An O atom (bonded to 1 In and 2 Ga; 2.79 Å from the defect) at interstitial H (charge -1; as H on metal; nearest metals Ga at 1.5 Å, Ga at 2.6 Å, Ga at 2.9 Å, In at 2.9 Å and Ga at 3.0 Å) in amorphous In-Ga oxide (In:Ga = 1:1) was studied in r2SCAN meta-GGA (remark: such values missed their lab check; a learned potential made the glass; usually not the lowest form at this charge; includes a lasting rearrangement of the glass), where its NQCC C_Q for ¹⁷O equals 5.74 MHz and its asymmetry parameter of the nuclear quadrupole interaction equals 0.37.

An O atom (bonded to 3 In and 1 Ga; 3.06 Å from the defect) at interstitial H (charge +1; as a hydroxyl; nearest metals Ga at 2.4 Å, In at 2.6 Å, Ga at 2.9 Å, In at 2.9 Å and In at 3.1 Å) in non-crystalline In-Ga oxide of metal composition In:Ga = 2:1 was studied in r2SCAN meta-GGA (remark: such values missed their lab check; a learned potential made the glass), where its NQCC C_Q for ¹⁷O equals 3.13 MHz and its asymmetry parameter of the nuclear quadrupole interaction equals 0.30.

Within LAK on r2SCAN geometries, an O atom (bonded to 1 Ga and 2 Zn; 3.01 Å from the defect) at an O vacancy holding one H (charge -1; as H on metal; the missing O was bonded to 1 In and 2 Ga; nearest metals In at 1.7 Å, Ga at 1.9 Å, Ga at 1.9 Å, Ga at 3.2 Å and Ga at 3.6 Å) in amorphous In-Ga-Zn oxide (In:Ga:Zn = 1:4:1) (remark: such values missed their lab check; a learned potential made the glass; metals trap two of the electrons, and in HSE06 such forms are almost never as stable as charge +1) is found to have a NQCC C_Q for ¹⁷O of 5.10 MHz.

An O atom (bonded to 1 In and 3 Zn; 3.43 Å from the defect) at an O vacancy (charge +2; the missing O was bonded to 4 In; nearest metals In at 2.4 Å, In at 2.5 Å, In at 2.5 Å, In at 2.7 Å and Zn at 3.5 Å) in amorphous In-Zn oxide (In:Zn = 2:1) was studied in HSE06 on r2SCAN geometries (remark: such values missed their lab check; a learned potential made the glass; the sign means little, as η is near 1), where its NQCC C_Q for ¹⁷O equals -1.59 MHz.

Within r2SCAN meta-GGA, an O atom (bonded to 2 Ga and 1 Zn at 1.81 to 1.93 Å) in amorphous mixed oxide of indium, gallium and zinc in the atomic proportions 1:3:2 (defect-free, melt-quenched sample 6) (remark: such values missed their lab check; a learned potential made the glass) is found to have a NQCC C_Q for ¹⁷O of 5.01 MHz and an asymmetry parameter of the nuclear quadrupole interaction of 0.31.

Within HSE06 on r2SCAN geometries, an O atom (bonded to 3 Ga and 1 Zn; 3.49 Å from the defect) at an O vacancy holding one H (charge +1; as H on metal; the missing O was bonded to 1 Ga and 3 Zn; nearest metals Zn at 1.9 Å, Zn at 1.9 Å, Ga at 2.0 Å, Zn at 2.4 Å and Zn at 3.7 Å) in amorphous Ga-Zn oxide (Ga:Zn = 1:1) (remark: such values missed their lab check; a learned potential made the glass; the sign means little, as η is near 1) is found to have a NQCC C_Q for ¹⁷O of -2.74 MHz.

Within LAK on r2SCAN geometries, an O atom (bonded to 2 Ga and 2 Zn; 3.84 Å from the defect) at interstitial H (charge -1; as a hydroxyl; nearest metals Ga at 2.3 Å, Zn at 2.4 Å, Zn at 2.5 Å, Zn at 2.6 Å and In at 2.6 Å) in InGaZnO₄ (amorphous, quench rate = 3 K/ps) (remark: such values missed their lab check; a learned potential made the glass; it may ionize in a larger cell; metals trap two of the electrons, and in HSE06 such forms are almost never as stable as charge +1) is found to have a NQCC C_Q for ¹⁷O of 3.66 MHz.

Within LAK on r2SCAN geometries, an O atom (bonded to 1 In and 2 Ga; 2.30 Å from the defect) at interstitial H (charge +1; as a hydroxyl; nearest metals Ga at 2.3 Å, Ga at 2.6 Å, In at 2.6 Å, In at 3.0 Å and Ga at 3.0 Å) in amorphous In-Ga-Zn oxide (In:Ga:Zn = 2:3:1) (remark: such values missed their lab check; a learned potential made the glass) is found to have a NQCC C_Q for ¹⁷O of 5.49 MHz.

An O atom (bonded to 3 Ga; to 1 In and 2 Ga without the defect; 3.76 Å from the defect) at an O vacancy with two H 4.0 and 5.8 Å away (charge +2; as one H on metal and a hydroxyl; the missing O was bonded to 3 Ga; the metals nearest to the vacant site are Ga at 2.1 Å, Ga at 2.2 Å, Ga at 2.6 Å, Ga at 2.8 Å and Ga at 3.0 Å) in amorphous In-Ga oxide (In:Ga = 1:5) was studied in r2SCAN meta-GGA (remark: such values missed their lab check; a learned potential made the glass; includes a lasting rearrangement of the glass), where its NQCC C_Q for ¹⁷O equals 5.87 MHz and its asymmetry parameter of the nuclear quadrupole interaction equals 0.26.

An O atom (bonded to 3 In and 1 Zn; to 3 In without the defect; 2.83 Å from the defect) at an O vacancy holding one H (charge -1; as H on metal; the missing O was bonded to 2 In and 2 Zn; nearest metals Zn at 1.9 Å, In at 1.9 Å, Zn at 2.4 Å, In at 2.6 Å and Zn at 3.0 Å) in non-crystalline In-Zn oxide of metal composition In:Zn = 1:2 was studied in r2SCAN meta-GGA (remark: such values missed their lab check; a learned potential made the glass; it may ionize in a larger cell; metals trap two of the electrons, and in HSE06 such forms are almost never as stable as charge +1; the sign means little, as η is near 1), where its NQCC C_Q for ¹⁷O equals -2.44 MHz and its asymmetry parameter of the nuclear quadrupole interaction equals 0.94.

An O atom (bonded to 2 In and 2 Zn; to 3 In and 1 Zn without the defect; 3.84 Å from the defect) at an O vacancy holding one H (charge -1; as H on metal; the missing O was bonded to 4 In; nearest metals In at 2.0 Å, In at 2.2 Å, In at 2.3 Å, In at 2.4 Å and Zn at 3.3 Å) in non-crystalline In-Zn oxide of metal composition In:Zn = 5:1 was studied in LAK on r2SCAN geometries (remark: such values missed their lab check; a learned potential made the glass; it may ionize in a larger cell; metals trap two of the electrons, and in HSE06 such forms are almost never as stable as charge +1), where its NQCC C_Q for ¹⁷O equals -2.15 MHz.

An O atom (bonded to 1 In and 3 Zn; 3.14 Å from the defect) at an O vacancy (charge +2; the missing O was bonded to 2 In and 2 Zn; nearest metals Zn at 2.4 Å, In at 2.5 Å, Zn at 2.7 Å, In at 2.8 Å and Zn at 2.9 Å) in non-crystalline In-Zn oxide of metal composition In:Zn = 1:1 was studied in r2SCAN meta-GGA (remark: such values missed their lab check; a learned potential made the glass), where its NQCC C_Q for ¹⁷O equals -2.61 MHz and its asymmetry parameter of the nuclear quadrupole interaction equals 0.80.

An O atom (bonded to 1 Ga and 2 Zn at 1.84 to 1.95 Å) in amorphous Ga-Zn oxide (Ga:Zn = 1:2) (defect-free, quenched sample 7) was studied in r2SCAN meta-GGA (remark: such values missed their lab check; a learned potential made the glass), where its NQCC C_Q for ¹⁷O equals 4.16 MHz and its asymmetry parameter of the nuclear quadrupole interaction equals 0.80.

Within LAK on r2SCAN geometries, an O atom (bonded to 2 Ga and 1 Zn; 3.59 Å from the defect) at an O vacancy (charge 0; the missing O was bonded to 1 In, 1 Ga and 1 Zn; nearest metals Ga at 1.7 Å, In at 1.8 Å, Zn at 1.9 Å, Ga at 3.7 Å and In at 4.0 Å) in amorphous mixed oxide of indium, gallium and zinc in the atomic proportions 1:2:1 (remark: such values missed their lab check; a learned potential made the glass) is found to have a NQCC C_Q for ¹⁷O of 4.58 MHz.

Within r2SCAN meta-GGA, an O atom (bonded to 1 In, 1 Ga and 2 Zn; 3.03 Å from the defect) at an O vacancy holding two H (charge 0; as two H on metals; the missing O was bonded to 4 Zn; nearest metals Zn at 1.9 Å, Zn at 1.9 Å, Zn at 1.9 Å, Zn at 2.2 Å and Ga at 3.5 Å) in amorphous In-Ga-Zn oxide (In:Ga:Zn = 5:1:6) (remark: such values missed their lab check; a learned potential made the glass) is found to have a NQCC C_Q for ¹⁷O of 2.12 MHz and an asymmetry parameter of the nuclear quadrupole interaction of 0.82.

Within r2SCAN meta-GGA, an O atom (bonded to 1 In and 2 Ga; 3.80 Å from the defect) at an O vacancy (charge 0; the missing O was bonded to 2 In, 1 Ga and 1 Zn; nearest metals In at 1.7 Å, Ga at 1.8 Å, Zn at 2.2 Å, In at 2.4 Å and In at 3.4 Å) in amorphous mixed oxide of indium, gallium and zinc in the atomic proportions 3:2:1 (remark: such values missed their lab check; a learned potential made the glass; the sign means little, as η is near 1) is found to have a NQCC C_Q for ¹⁷O of -4.02 MHz and an asymmetry parameter of the nuclear quadrupole interaction of 1.

An O atom (bonded to 1 In, 1 Ga and 1 Zn; 3.45 Å from the defect) at an O vacancy holding one H (charge -1; as H on metal; the missing O was bonded to 2 In, 1 Ga and 1 Zn; nearest metals In at 1.8 Å, In at 2.2 Å, Ga at 2.4 Å, Zn at 2.8 Å and Zn at 3.4 Å) in amorphous mixed oxide of indium, gallium and zinc in the atomic proportions 2:1:3 was studied in r2SCAN meta-GGA (remark: such values missed their lab check; a learned potential made the glass; it may ionize in a larger cell; metals trap two of the electrons, and in HSE06 such forms are almost never as stable as charge +1; includes a lasting rearrangement of the glass), where its NQCC C_Q for ¹⁷O equals 5.30 MHz and its asymmetry parameter of the nuclear quadrupole interaction equals 0.67.

An O atom (bonded to 4 Zn at 1.94 to 1.98 Å) in non-crystalline Ga-Zn oxide of metal composition Ga:Zn = 1:5 (defect-free, melt-quenched sample 4) was studied in HSE06 on r2SCAN geometries (remark: such values missed their lab check; a learned potential made the glass), where its NQCC C_Q for ¹⁷O equals -1.90 MHz.

An O atom (bonded to 2 In and 1 Ga; 2.30 Å from the defect) at interstitial H (charge +1; as a hydroxyl; nearest metals Ga at 2.4 Å, In at 2.6 Å, Ga at 3.1 Å, Ga at 3.2 Å and In at 3.2 Å) in non-crystalline In-Ga oxide of metal composition In:Ga = 1:2 was studied in LAK on r2SCAN geometries (remark: such values missed their lab check; a learned potential made the glass; includes a lasting rearrangement of the glass), where its NQCC C_Q for ¹⁷O equals 5.22 MHz.

An O atom (bonded to 3 Ga; 3.00 Å from the defect) at an O vacancy (charge 0; the missing O was bonded to 2 Ga and 1 Zn; nearest metals Ga at 1.2 Å, Ga at 1.5 Å, Zn at 2.7 Å, Ga at 3.5 Å and Zn at 3.6 Å) in amorphous Ga-Zn oxide (Ga:Zn = 2:1) was studied in HSE06 on r2SCAN geometries (remark: such values missed their lab check; a learned potential made the glass; includes a lasting rearrangement of the glass), where its NQCC C_Q for ¹⁷O equals 5.80 MHz.

An O atom (bonded to 1 In and 3 Zn; 3.13 Å from the defect) at an O vacancy (charge 0; the missing O was bonded to 1 In and 3 Zn; nearest metals Zn at 1.5 Å, Zn at 2.0 Å, Zn at 2.4 Å, In at 2.5 Å and Zn at 3.1 Å) in non-crystalline In-Zn oxide of metal composition In:Zn = 1:5 was studied in r2SCAN meta-GGA (remark: such values missed their lab check; a learned potential made the glass), where its NQCC C_Q for ¹⁷O equals 1.99 MHz and its asymmetry parameter of the nuclear quadrupole interaction equals 0.49.

Within r2SCAN meta-GGA, an O atom (bonded to 3 Ga; 3.92 Å from the defect) at an O vacancy holding two H (charge 0; as two H on metals; the missing O was bonded to 3 Ga; nearest metals Ga at 1.9 Å, Ga at 2.1 Å, Ga at 2.6 Å, Ga at 3.0 Å and Ga at 3.4 Å) in non-crystalline Ga-Zn oxide of metal composition Ga:Zn = 5:1 (remark: such values missed their lab check; a learned potential made the glass) is found to have a NQCC C_Q for ¹⁷O of 5.60 MHz and an asymmetry parameter of the nuclear quadrupole interaction of 0.41.

An O atom (bonded to 2 In and 1 Ga; 2.21 Å from the defect) at an O vacancy holding two H (charge +2; as one H on metal and a hydroxyl; the missing O was bonded to 2 In and 2 Ga; nearest metals Ga at 1.8 Å, In at 2.4 Å, Ga at 2.4 Å, In at 2.4 Å and Ga at 3.4 Å) in non-crystalline In-Ga oxide of metal composition In:Ga = 3:1 was studied in LAK on r2SCAN geometries (remark: such values missed their lab check; a learned potential made the glass), where its NQCC C_Q for ¹⁷O equals 6.14 MHz.

Within LAK on r2SCAN geometries, an O atom (bonded to 2 In and 1 Ga; 3.40 Å from the defect) at an O vacancy holding two H (charge 0; as two H on metals; the missing O was bonded to 1 Ga and 2 Zn; nearest metals Ga at 1.9 Å, Zn at 1.9 Å, Zn at 2.1 Å, Zn at 3.1 Å and Ga at 3.3 Å) in amorphous mixed oxide of indium, gallium and zinc in the atomic proportions 1:1:2 (remark: such values missed their lab check; a learned potential made the glass) is found to have a NQCC C_Q for ¹⁷O of 4.75 MHz.

Within HSE06 on r2SCAN geometries, an O atom (bonded to 3 In and 1 Zn; 3.88 Å from the defect) at an O vacancy holding one H (charge -1; as H on metal; the missing O was bonded to 3 In and 1 Zn; nearest metals In at 1.8 Å, In at 2.1 Å, Zn at 2.2 Å, In at 2.3 Å and Ga at 3.2 Å) in amorphous mixed oxide of indium, gallium and zinc in the atomic proportions 2:1:1 (remark: such values missed their lab check; a learned potential made the glass; it may ionize in a larger cell; metals trap two of the electrons, and in HSE06 such forms are almost never as stable as charge +1) is found to have a NQCC C_Q for ¹⁷O of 3.60 MHz.

Within LAK on r2SCAN geometries, an O atom (bonded to 2 In and 2 Zn; to 1 In and 3 Zn without the defect; 2.81 Å from the defect) at an O vacancy holding one H (charge -1; as H on metal; the missing O was bonded to 1 In and 3 Zn; nearest metals Zn at 1.9 Å, Zn at 2.1 Å, Zn at 2.1 Å, In at 2.2 Å and Zn at 3.1 Å) in non-crystalline In-Zn oxide of metal composition In:Zn = 1:3 (remark: such values missed their lab check; a learned potential made the glass; it may ionize in a larger cell; metals trap two of the electrons, and in HSE06 such forms are almost never as stable as charge +1) is found to have a NQCC C_Q for ¹⁷O of -2.94 MHz.

Within r2SCAN meta-GGA, an O atom (bonded to 3 Ga at 1.87 to 1.91 Å) (the lower in coupling of 2 such) in Ga₂O₃ in the amorphous state (defect-free, melt-quenched sample 5) (remark: such values missed their lab check; a learned potential made the glass) is found to have a NQCC C_Q for ¹⁷O of 5.53 MHz and an asymmetry parameter of the nuclear quadrupole interaction of 0.23.

An O atom (bonded to 5 Zn; to 4 Zn without the defect; 3.12 Å from the defect) at an O vacancy (charge 0; the missing O was bonded to 1 Ga and 2 Zn; nearest metals Zn at 1.3 Å, Ga at 1.6 Å, Ga at 2.8 Å, Zn at 2.9 Å and Zn at 3.4 Å) in amorphous In-Ga-Zn oxide (In:Ga:Zn = 1:3:6) was studied in LAK on r2SCAN geometries (remark: such values missed their lab check; a learned potential made the glass), where its NQCC C_Q for ¹⁷O equals 1.20 MHz.